DFT results

formula  symmetry  theory  mean density of states in a window of roughly ±0.4 eV centred on EF [states/eV per atom]
CoPtNiSi6  P3m1  DFT (LDA)  0.203
AgPd2Te4  Fd-3m  DFT-r2SCAN  0.557
In2LuOSc2Y  Cmcm  MS-PBEl  0.490
Ru3V2  I4/mmm  DFT-PBEsol  0.924